First-principles data

formula	symmetry	case	functional	remark	result
GaP	F-43m	Co migration by the interstitial mechanism, zinc-blende, charge +1, unpaired electrons: 2	HSE06	-	migration energy (Em) for three-dimensional transport 0.67 eV
polar orthorhombic hafnia	-	vacancy-assisted diffusion of substitutional S on O sites, charge state 0	RPA+ on r2SCAN's orbitals	At the highest saddle the closed shell isn't the lowest electronic state; this method missed its lab check	activation energy for migration along [1 0 0] 2.94 eV
zinc(II) oxide	-	interstitial Pt diffusion, charge state +1, unpaired electrons: 1	HSE06	-	migration barrier in the (0 0 1) plane 0.66 eV
diamond-cubic carbon	-	interstitial Si diffusion, charge state 0, unpaired electrons: 2	RPA+ on r2SCAN's orbitals	If the spin changes on the way, to 0 unpaired electrons, the barrier in r2SCAN could be as low as 4.75 eV; If the spin changes on the way, to 0 unpaired electrons, the barrier in HSE06 could be as low as 4.83 eV, or lower if opposite spins part; The program warned of lost_moment	migration energy barrier for 3D percolation 6.91 eV
Ga2O3	-	V migration by the interstitial mechanism, β-phase, charge +3, unpaired electrons: 2	RPA+ on HSE06's orbitals	In r2SCAN a form with the displaced host atom further from the guest, or the host further rearranged, lies up to 0.2 eV below the lowest compact form; this method missed its lab check	activation energy for migration along [0 0 1] 0.73 eV
pyrochlore Y2Mn2O7	-	Y diffusion via vacancies, ion charge: 3, path: the easiest	r2SCAN+U on a learned potential's paths	-	activation barrier for hopping 3.01 eV
gallium antimonide	-	interstitial Li diffusion, charge state +1	HSE06	-	migration energy (Em) for three-dimensional transport 0.40 eV
TiW	Fd-3m	Ti diffusion via vacancies, path: the easiest	r2SCAN on a learned potential's paths	-	activation barrier for hopping 0.49 eV
garnet Y3Al5O12	-	interstitial Ta diffusion, charge state +2, unpaired electrons: 1	r2SCAN	By the program's test, r2SCAN's top is a crossing of two electronic states, and not a smooth saddle	migration energy (Em) for three-dimensional transport 1.66 eV
rhombohedral lithium tantalate	-	interstitial Zn diffusion, charge state +2	r2SCAN	-	migration barrier in the (0 0 1) plane 1.87 eV; upper-bound migration barrier for 3D percolation 2.21 eV
zinc-blende ZnS	-	interstitial Mn diffusion, charge state +2, unpaired electrons: 5	HSE06	-	migration energy (Em) for three-dimensional transport 0.86 eV
vanadium tetraphosphide	C2/c	P diffusion via vacancies, path: the easiest	r2SCAN on a learned potential's paths	-	activation barrier for hopping 0.65 eV
InGaZnO4	P2/m	B migration by the interstitial mechanism, ordered crystalline, charge +3	HSE06	-	migration barrier Em in the [0 1 0] direction 1.29 eV
wurtzite beryllia	-	interstitial Li diffusion, charge state +1	RPA+ on HSE06's orbitals	this method missed its lab check	migration barrier in the (0 0 1) plane 1.49 eV
nine-layer rhombohedral barium ruthenate	-	O diffusion via vacancies, path: the easiest	r2SCAN on a learned potential's paths	-	activation barrier for hopping 1.58 eV
MnSc3S6	R3	S migration by the interstitial mechanism, path: the easiest	r2SCAN on a learned potential's paths	-	activation barrier for hopping 0.60 eV
tetragonal stannous oxide	-	interstitial Cl diffusion, charge state +1	RPA+ on HSE06's orbitals	this method missed its lab check	migration barrier in the (0 0 1) plane 1.22 eV
rutile stannic oxide	-	interstitial Ti diffusion, charge state +3, unpaired electrons: 1	HSE06	At the lowest form or the saddle a carrier is only weakly bound, and spreads over much of the supercell; this method missed its lab check	activation energy for migration along [0 0 1] 0.95 eV
BiSbTe3	P2/m	interstitial Te diffusion, path: the easiest	r2SCAN+rVV10 on a learned potential's paths	-	activation barrier for hopping 0.21 eV
rhombohedral LAO	-	O diffusion via vacancies, charge state +2	RPA+ on r2SCAN's orbitals	not checked against measurements	migration energy for a single jump over the shortest distance (2.68 Å) 0.75 eV
aluminum nitride	-	interstitial C diffusion, charge state -2	r2SCAN	In r2SCAN a form with the displaced host atom further from the guest, or the host further rearranged, lies up to 0.1 eV below the lowest compact form; this method missed its lab check	migration energy barrier for 3D percolation 1.75 eV
zinc telluride	-	interstitial Si diffusion, charge state +2	r2SCAN	this method missed its lab check	migration energy barrier for 3D percolation 1.17 eV
NaGaCl4	P212121	Cl migration by the vacancy mechanism, charge: -1, path: the easiest	r2SCAN+rVV10 on a learned potential's paths	-	activation barrier for hopping 0.55 eV
orthorhombic yttrium trifluoride	-	interstitial Ni diffusion, charge state 0	HSE06	-	migration barrier Em in the [0 1 0] direction 0.69 eV
zircon-type ZrSiO4	-	interstitial Fe diffusion, charge state +3, unpaired electrons: 5	CCSD(T) embedded in RPA+	this method missed its lab check	activation energy for migration along [0 0 1] 0.43 eV
Si3N4	-	Cr migration by the interstitial mechanism, β-phase, charge +1, unpaired electrons: 5	CCSD(T) embedded in RPA+	The program warned of embedding_open_shell_cut; this method missed its lab check	activation energy for migration along [0 0 1] 0.07 eV
AlAs	-	Sb migration by the interstitial mechanism, zinc-blende, charge -1	RPA+ on r2SCAN's orbitals	In r2SCAN a form with the displaced host atom further from the guest, or the host further rearranged, lies up to 0.6 eV below the lowest compact form	migration energy barrier for 3D percolation 0.73 eV
Ti2Ta2C3	C2/m	C diffusion via vacancies, path: the easiest	r2SCAN on a learned potential's paths	-	activation barrier for hopping 4.23 eV
ordered ferroelectric HZO	-	interstitial Fe diffusion, charge state 0, unpaired electrons: 2	HSE06	this method missed its lab check	activation energy for migration along [1 0 0] 1.73 eV
zinc(II) selenide	-	interstitial P diffusion, charge state -1	r2SCAN	-	migration energy (Em) for three-dimensional transport 0.78 eV
zinc-blende boron arsenide	-	interstitial Mn diffusion, charge state +1, unpaired electrons: 4	RPA+ on r2SCAN's orbitals	this method missed its lab check	migration energy barrier for 3D percolation 1.57 eV
rhodium metal	-	interstitial F diffusion	r2SCAN	-	migration energy (Em) for three-dimensional transport 1.04 eV